DFT results

Crystal	Symmetry	Functional	Result
CaCd₂BeTe₄	I4̄, no. 82	HSE	calculated direct band gap 2.37 eV
Fe₂AlB₂	P4/mbm, no. 127	r²SCAN	formation energy E_f of the most favorable swap defect between two different elements 2.25 eV